Simulation summary

## reaction Ta(cyclo[CCHCHCHCH])(Cp)* → Ta(Cp)* + cyclo[CCHCHCHCH]* on Si-terminated TaSi2(10-12)
RPBE//rev-vdW-DF2 results
remark: this method puts whole depositions too far uphill
reaction energy (each species adsorbed separately): -0.66 eV

## amorphous Si3N4 with 4.3 NH2 and 4.3 NH per 100 Å² of surface, reaction MoOF4 → MoOF3* + F* (opening one of the surface's Si-N bonds), lateral cell area: 1.16 nm²
HSE06-D3(BJ)//r2SCAN+rVV10 results
remark: not checked against measurements; its edge-sharing tetrahedra may be unusually reactive; one patch of a glass that a learned potential made; the slab has a lower form
reaction energy (from the separated reactants to the adsorbed products): -1.70 eV

## the reaction Co(PF3)4* → Co(PF3)3* + PF3* on Co/Si-terminated CoSi(100)
rev-vdW-DF2 results
remark: this method puts whole depositions too far uphill
reaction energy (each species adsorbed separately): -2.46 eV

## reaction Ti(N(CH3)2)2Cl2* + SiCl3* → Ti(N(CH3)2)2Cl* + SiCl4* on Si-terminated C54-TiSi2(111)
RPBE//rev-vdW-DF2 results
remark: this method puts whole depositions too far uphill
reaction energy (each species adsorbed separately): 0.53 eV

## the reaction AlH(CH3)2* → AlH(CH3)* + CH3* on Al-terminated γ-TiAl(110)
rev-vdW-DF2 results
remark: this method puts whole depositions too far uphill
reaction energy (each species adsorbed separately): 0.09 eV

## dissociation step *CH3N(CH2)CH2 → *CH3NCH2 + *CH2 on the (111) facet of Al3Sc terminated by both Al and Sc
r2SCAN+rVV10//rev-vdW-DF2 results
remark: not checked against measurements
reaction energy (each species adsorbed separately): -0.99 eV

## otherwise clean silicon(001)-2×1, strained by −1.5% in-plane, reaction SiH2* → SiH* + H* (decomposition of an adsorbed fragment; the group's H moves to a surface Si atom that is bonded to its site) bridging neighbouring atoms of two dimers in one row (Si and Si), 2.29 nm² slab cell
r2SCAN+rVV10 results
remark: not checked against measurements; a state with two lone dangling bonds may have a lower, spin-polarized form; its electronic state is in doubt
reaction energy: 0.09 eV

## dissociation of adsorbed SiCl3CH3 into adsorbed CH3 and SiCl3 on the Si-terminated Mo3Si(110) surface
RPBE//rev-vdW-DF2 results
remark: not checked against measurements
reaction energy (each species adsorbed separately): -0.45 eV

## Cu(100) with 1.0 Br per nm² on its terrace, etch step *CuBr + *Br → CuBr2(g) (the Cu is an adatom, and takes Br from the terrace), 1.01 nm² cell
RPBE//r2SCAN+rVV10 results
remark: not checked against measurements; the open-shell product is less sure
reaction energy (to the separated products): 2.13 eV
desorption energy of the gaseous product: 2.03 eV

## the reaction CHCHCHCHC* → CHCHCHC* + CH* on Ru(0001)
rev-vdW-DF2 results
remark: not checked against measurements
reaction energy (each species adsorbed separately): -0.15 eV

## dissociation of SiF3I* into SiF3* and I* on Si-terminated hexagonal MoSi2(10-11)
r2SCAN+rVV10//rev-vdW-DF2 results
remark: not checked against measurements; the surface itself rearranges
reaction energy (each species adsorbed separately): -1.33 eV

## the reaction Ni(EtCp)* + O* → Ni(cyclo[C(CHCH3)CHCHCHCH])* + OH* on Ni(111)
optB88-vdW//rev-vdW-DF2 results
remark: this method puts whole depositions too far uphill
reaction energy (each species adsorbed separately): 0.30 eV